Computed values

Task: estimate the MACE-MPA-0 (machine-learned potential) result for hcp Zn (space group P63/mmc) (started as Cmcm).
Answer: structural energy difference ΔE relative to the hcp phase 0.00 meV per atom